Simulation summary

| formula | space group | theory | result |
|---|---|---|---|
| Pb<sub>2</sub>UO<sub>2</sub>(PO<sub>4</sub>)<sub>2</sub> | P-1 | r2SCAN | electrons per atom (filled shells, U 5f) 2.6; band centre from the valence band top (filled shells, U 5f) -2.09 eV; electrons per atom (filled shells, P 3p) 1.0; band centre from the valence band top (filled shells, P 3p) -5.10 eV; electrons per atom (filled shells, O 2p) 4.8; band centre from the valence band top (filled shells, O 2p) -2.83 eV |
| C8H12ClNO2 | Cc | r²SCAN+rVV10 | electrons per atom (filled shells, N 2p) 4.0; band centre from the valence band top (filled shells, N 2p) -6.94 eV; electrons per atom (filled shells, Cl 3p) 5.7; band centre from the valence band top (filled shells, Cl 3p) -0.57 eV |
| PbNb<sub>2</sub>F<sub>11</sub> | Ibam | r2SCAN | electrons per atom (filled shells, F 2p) 5.5; band centre from the Fermi level (filled shells, F 2p) -6.69 eV |
| C6H4O4N2·2H2O | P-1 | r²SCAN+rVV10 | electrons per atom (filled shells, C 2p) 2.3; band centre from the valence band top (filled shells, C 2p) -5.35 eV; electrons per atom (filled shells, H 1s) 0.5; band centre from the valence band top (filled shells, H 1s) -6.53 eV; electrons per atom (filled shells, O 2p) 4.8; band centre from the valence band top (filled shells, O 2p) -3.44 eV |
| La<sub>3</sub>C<sub>3</sub>Cl<sub>2</sub> | P2<sub>1</sub>/c | r2SCAN | electrons per atom (filled shells, La 5d) 1.8; band centre from the Fermi level (filled shells, La 5d) -3.42 eV; electrons per atom (filled shells, La 4f) 0.2; band centre from the Fermi level (filled shells, La 4f) -2.73 eV; electrons per atom (filled shells, C 2p) 3.0; band centre from the Fermi level (filled shells, C 2p) -4.23 eV |
| RbNb<sub>2</sub>PSe<sub>10</sub> | Pc | r²SCAN+rVV10 | electrons per atom (filled shells, Rb 4p) 6.0; band centre from the valence band top (filled shells, Rb 4p) -11.38 eV; electrons per atom (filled shells, Nb 4d) 4.1; band centre from the valence band top (filled shells, Nb 4d) -2.79 eV; electrons per atom (filled shells, P 3p) 3.0; electrons per atom (filled shells, Se 4p) 4.3 |
| LaMg<sub>2</sub>GeN | Cmcm | r2SCAN | electrons per atom (filled shells, Ge 4p) 4.2; band centre from the Fermi level (filled shells, Ge 4p) -2.46 eV; electrons per atom (filled shells, N 2p) 4.4; band centre from the Fermi level (filled shells, N 2p) -3.04 eV |
| Cu<sub>5</sub>AuGa<sub>2</sub> | I4/mmm | r2SCAN | electrons per atom (filled shells, Cu 3d) 9.7; band centre from the Fermi level (filled shells, Cu 3d) -3.27 eV; electrons per atom (filled shells, Au 5d) 9.6; band centre from the Fermi level (filled shells, Au 5d) -5.76 eV; electrons per atom (filled shells, Ga 4s) 1.4; band centre from the Fermi level (filled shells, Ga 4s) -7.14 eV |
| Sc<sub>5</sub>W<sub>2</sub>C<sub>7</sub> | Cmmm | r2SCAN | electrons per atom (filled shells, Sc 3d) 1.8; band centre from the Fermi level (filled shells, Sc 3d) -2.63 eV; electrons per atom (filled shells, W 5d) 4.7; band centre from the Fermi level (filled shells, W 5d) -3.35 eV; electrons per atom (filled shells, C 2p) 3.3; band centre from the Fermi level (filled shells, C 2p) -3.97 eV |
| PrPtSi | I4<sub>1</sub>md | r2SCAN | electrons per atom (filled shells, Pr 5d) 2.1; band centre from the Fermi level (filled shells, Pr 5d) -2.62 eV; electrons per atom (filled shells, Pt 5d) 9.0; band centre from the Fermi level (filled shells, Pt 5d) -3.82 eV; electrons per atom (filled shells, Si 3p) 3.0; band centre from the Fermi level (filled shells, Si 3p) -2.90 eV |
| C6H13NO3 | P-1 | r²SCAN+rVV10 | electrons per atom (filled shells, C 2p) 2.7; band centre from the valence band top (filled shells, C 2p) -5.02 eV; electrons per atom (filled shells, H 1s) 0.6; band centre from the valence band top (filled shells, H 1s) -5.18 eV; electrons per atom (filled shells, O 2p) 4.7; band centre from the valence band top (filled shells, O 2p) -2.79 eV |
| HgVTeO6 | C2/c | r2SCAN | electrons per atom (filled shells, Te 5p) 1.2; band centre from the valence band top (filled shells, Te 5p) -6.72 eV; electrons per atom (filled shells, O 2p) 5.0; band centre from the valence band top (filled shells, O 2p) -3.99 eV |
| Mg<sub>2</sub>MoCo<sub>5</sub>B<sub>2</sub> | P4/mbm | r2SCAN | electrons per atom (filled shells, Mo 4d) 5.4; band centre from the Fermi level (filled shells, Mo 4d) -3.10 eV; electrons per atom (filled shells, Co 3d) 7.9; band centre from the Fermi level (filled shells, Co 3d) -2.11 eV; electrons per atom (filled shells, B 2p) 2.8; band centre from the Fermi level (filled shells, B 2p) -4.40 eV |
| RbNbO(AsO<sub>4</sub>)Cl | P4/nmm | r2SCAN | electrons per atom (filled shells, Rb 4p) 6.0; band centre from the valence band top (filled shells, Rb 4p) -8.11 eV; electrons per atom (filled shells, Nb 4d) 2.6; band centre from the valence band top (filled shells, Nb 4d) -3.30 eV; electrons per atom (filled shells, As 4s) 0.5; band centre from the valence band top (filled shells, As 4s) -8.88 eV |
| Sr<sub>2</sub>NiIrGe<sub>2</sub> | Ibam | r²SCAN+rVV10 | electrons per atom (filled shells, Ni 3d) 8.9; band centre from the Fermi level (filled shells, Ni 3d) -2.07 eV; electrons per atom (filled shells, Ir 5d) 8.2; band centre from the Fermi level (filled shells, Ir 5d) -3.22 eV; electrons per atom (filled shells, Ge 4s) 1.6; band centre from the Fermi level (filled shells, Ge 4s) -8.87 eV |
| LuNiGe2 | Immm | r2SCAN | electrons per atom (filled shells, Lu 5d) 2.3; band centre from the Fermi level (filled shells, Lu 5d) -3.42 eV; electrons per atom (filled shells, Lu 4f) 14; band centre from the Fermi level (filled shells, Lu 4f) -5.26 eV; electrons per atom (filled shells, Ni 3d) 8.9; band centre from the Fermi level (filled shells, Ni 3d) -2.56 eV |
| Zr<sub>2</sub>Pd<sub>2</sub>SnGe | Pm | r2SCAN | electrons per atom (filled shells, Zr 4d) 2.9; band centre from the valence band top (filled shells, Zr 4d) -2.14 eV; electrons per atom (filled shells, Pd 4d) 9.1; band centre from the valence band top (filled shells, Pd 4d) -3.98 eV; electrons per atom (filled shells, Sn 5s) 1.4; band centre from the valence band top (filled shells, Sn 5s) -7.61 eV |
| Gd<sub>2</sub>Sc<sub>2</sub>Si<sub>2</sub>C | I4/mmm | r2SCAN | electrons per atom (filled shells, Gd 5d) 2.0; electrons per atom (filled shells, Gd 4f) 7.0; band centre from the Fermi level (filled shells, Gd 4f) -5.48 eV; electrons per atom (filled shells, Sc 3d) 1.8; electrons per atom (filled shells, Si 3p) 3.3; band centre from the Fermi level (filled shells, Si 3p) -1.98 eV |
| MgFe<sub>4</sub>As<sub>12</sub> | Im-3 | r2SCAN | electrons per atom (filled shells, Fe 3d) 6.9; band centre from the Fermi level (filled shells, Fe 3d) -1.82 eV; electrons per atom (filled shells, As 4s) 1.7; band centre from the Fermi level (filled shells, As 4s) -10.90 eV; electrons per atom (filled shells, As 4p) 3.4; band centre from the Fermi level (filled shells, As 4p) -3.47 eV |
| LaRhAsN | P4/nmm | r2SCAN | electrons per atom (filled shells, As 4s) 1.3; band centre from the Fermi level (filled shells, As 4s) -12.37 eV; electrons per atom (filled shells, As 4p) 3.0; band centre from the Fermi level (filled shells, As 4p) -5.44 eV; electrons per atom (filled shells, N 2p) 3.9; band centre from the Fermi level (filled shells, N 2p) -4.11 eV |
| BaCdP | C2/m | r²SCAN+rVV10 | electrons per atom (filled shells, Ba 5p) 6.0; band centre from the valence band top (filled shells, Ba 5p) -13.62 eV; electrons per atom (filled shells, Cd 4d) 10; band centre from the valence band top (filled shells, Cd 4d) -8.77 eV; electrons per atom (filled shells, P 3p) 4.8; band centre from the valence band top (filled shells, P 3p) -2.01 eV |
| Hf<sub>3</sub>CuO | Cmcm | r2SCAN | electrons per atom (filled shells, Hf 5d) 3.0; band centre from the Fermi level (filled shells, Hf 5d) -2.30 eV; electrons per atom (filled shells, Cu 3d) 9.6; band centre from the Fermi level (filled shells, Cu 3d) -3.91 eV; electrons per atom (filled shells, O 2p) 4.8; band centre from the Fermi level (filled shells, O 2p) -7.81 eV |
| Tc5Si3 | I4/mcm | r2SCAN | electrons per atom (filled shells, Tc 4d) 6.2; band centre from the Fermi level (filled shells, Tc 4d) -3.09 eV; electrons per atom (filled shells, Si 3p) 2.7; band centre from the Fermi level (filled shells, Si 3p) -4.87 eV |
| Cs2PdPo2 | Immm | r²SCAN+rVV10 | electrons per atom (filled shells, Cs 5p) 6.0; band centre from the valence band top (filled shells, Cs 5p) -9.25 eV; electrons per atom (filled shells, Pd 4d) 9.3; band centre from the valence band top (filled shells, Pd 4d) -2.23 eV; electrons per atom (filled shells, Po 6p) 4.7; band centre from the valence band top (filled shells, Po 6p) -1.84 eV |
| Cs<sub>2</sub>AcNp<sub>2</sub>O<sub>7</sub> | P2<sub>1</sub> | r²SCAN+U | electrons per atom (filled shells, Cs 5p) 5.9; band centre from the valence band top (filled shells, Cs 5p) -8.58 eV; electrons per atom (filled shells, Ac 6d) 1.0; band centre from the valence band top (filled shells, Ac 6d) -3.77 eV; electrons per atom (filled shells, Ac 5f) 0.4; band centre from the valence band top (filled shells, Ac 5f) -3.18 eV |
| La3Cu3Zn8 | Immm | r2SCAN | electrons per atom (filled shells, La 5d) 3.0; band centre from the Fermi level (filled shells, La 5d) -2.21 eV; electrons per atom (filled shells, La 4f) 0.2; band centre from the Fermi level (filled shells, La 4f) -1.49 eV; electrons per atom (filled shells, Cu 3d) 9.8; band centre from the Fermi level (filled shells, Cu 3d) -3.00 eV |
| RbPb<sub>2</sub>InCl<sub>8</sub> | P2/m | r²SCAN+rVV10 | electrons per atom (filled shells, Rb 4p) 6.0; band centre from the valence band top (filled shells, Rb 4p) -8.69 eV; electrons per atom (filled shells, Pb 6s) 2.0; band centre from the valence band top (filled shells, Pb 6s) -6.05 eV; electrons per atom (filled shells, Pb 6p) 1.2; electrons per atom (filled shells, In 5s) 0.8 |
| Rh9Ir2Pt | P4/mmm | r2SCAN | electrons per atom (filled shells, Rh 4d) 8.1; band centre from the Fermi level (filled shells, Rh 4d) -3.20 eV; electrons per atom (filled shells, Ir 5d) 7.8; band centre from the Fermi level (filled shells, Ir 5d) -3.65 eV; electrons per atom (filled shells, Pt 5d) 8.8; band centre from the Fermi level (filled shells, Pt 5d) -3.92 eV |
| Ba<sub>2</sub>Ir<sub>3</sub>AgSn<sub>4</sub> | P-4m2 | r2SCAN | electrons per atom (filled shells, Ba 5p) 6.0; band centre from the Fermi level (filled shells, Ba 5p) -13.30 eV; electrons per atom (filled shells, Ir 5d) 8.3; band centre from the Fermi level (filled shells, Ir 5d) -2.21 eV; electrons per atom (filled shells, Ag 4d) 9.8; band centre from the Fermi level (filled shells, Ag 4d) -5.43 eV |
| KPt<sub>2</sub>Pb<sub>2</sub> | C2/m | r2SCAN | electrons per atom (filled shells, Pb 6p) 2.4; band centre from the Fermi level (filled shells, Pb 6p) -2.87 eV |
| LaPdAsO | P4/nmm | r2SCAN | electrons per atom (filled shells, As 4s) 1.6; band centre from the Fermi level (filled shells, As 4s) -11.64 eV; electrons per atom (filled shells, As 4p) 3.6; band centre from the Fermi level (filled shells, As 4p) -3.64 eV; electrons per atom (filled shells, O 2p) 4.7; band centre from the Fermi level (filled shells, O 2p) -4.09 eV |
| SrMnTi(PO4)3 | Cc | r²SCAN+U | electrons per atom (filled shells, Mn 3d) 4.8; band centre from the valence band top (filled shells, Mn 3d) -3.80 eV; electrons per atom (filled shells, Ti 3d) 1.9; band centre from the valence band top (filled shells, Ti 3d) -5.03 eV; electrons per atom (filled shells, P 3p) 1.0; band centre from the valence band top (filled shells, P 3p) -6.07 eV |